| Compound | Space group | Case | expt. | Functional | Result |
|---|---|---|---|---|---|
| MgTaRu₂ | Fm-3m | - | - | HSE | lowest optical phonon frequency at Γ (imaginary shown as negative) 153.2 cm-1 |
| Cs₂SeI₄ | I4/mmm | using the Cs₂TeI₄ cell parameters | - | HSE | theoretical energy band gap 2.6 eV |
| Hf₂SbS | R3m | - | - | r²SCAN | calculated density 10.53 g/cm³; average nearest-neighbor distance 2.634 Å; lattice constant a 3.737 Å; unit-cell parameter c 19.98 Å; mean distance d_avg of the 3 nearest atoms from the Hf site 2.545 Å |
| LiNbO3-type ZnSnO₃ | - | - | band gap 3.4 eV | HSE | theoretical energy band gap 3.1 eV |